Computed values

We ran r²SCAN+rVV10 on Ti₂S₂SeTe [#156] and found that its N(E) within ~0.2 eV of E_F is 0.289 states/eV per atom.

We ran WC on LaCu₂B₂C [#139] and found that its calculated electronic band gap is 0.00 eV.

When Cd3Hg2Zn3S8 [P3m1] (at 3 GPa) is calculated with DFT-HSE06 (remark: without LO-TO splitting), the highest phonon wavenumber at q = 0 (without LO–TO splitting) is 351 cm⁻¹.

We ran DFT-r2SCAN on Co2NiCu3Sn6 [R-3] (at 16 GPa) and found that its lowest zone-centre optic mode frequency (negative when imaginary) is 81.99 cm⁻¹.